GeO2-on-germanium system with (110) substrate orientation, model's 2 Ge atoms bonded to three O and one Ge in the Ge in a stack by PBEsol on HSE06 geometries (remark: atoms' shifts narrowly missed their lab check; one small model of the interface) => average Ge 2p binding-energy shift in the initial-state approximation, referenced to the mean of the interior Ge atoms 0.03 eV, lowest initial-state contribution to the Ge 2p chemical shift from the mean peak position inside the germanium -0.04 eV, upper end of the range of initial-state Ge 2p BE shifts from the mean line inside the Ge 0.10 eV